DFT results

formula & space group & functional & atomic volume [Å³ per atom] \\
\hline
orthorhombic In₆TiZr₅ & Immm & DFT (r2SCAN) & 22 \\
monoclinic Nb₄Hf₂C₃S₃ & C2/c & DFT (r2SCAN) & 14 \\
Zr3TiBi4 & Pmmn & r2SCAN+rVV10 & 25 \\
rhombohedral MnHgLi₂Cl₆ & R3 & r2SCAN+U & 21 \\
La2TaIr3 & R-3m & DFT (r2SCAN) & 20 \\
rhombohedral NbTi₃Se₈ & R-3m & r2SCAN+rVV10 & 23 \\
monoclinic Al₂(SO₄)(OH)₃Cl·6H₂O & C2/c & r2SCAN+rVV10 & 9 \\
Tm2Ni3Si5 & Ibam & DFT (r2SCAN) & 15 \\
AgSn2Bi & Cmcm & r2SCAN+rVV10 & 25 \\
Ti4Ni2Al5 & P2/m & DFT (r2SCAN) & 15 \\
rhombohedral Mn₄PbS₈ & R-3m & DFT (r2SCAN) & 22 \\
Ca3Pt3Tl2Pb & Amm2 & DFT (r2SCAN) & 23 \\
rhombohedral Ga₂Ni₃Mg₂ & R-3m & DFT (r2SCAN) & 14 \\
tetragonal IrNi₃La₂Si₄ & P4mm & DFT (r2SCAN) & 17 \\
monoclinic CdO₂Cl₂ & C2/m & r2SCAN+rVV10 & 21 \\
tetragonal Au₄Pd₂Pu & I4/mmm & DFT (r2SCAN) & 19 \\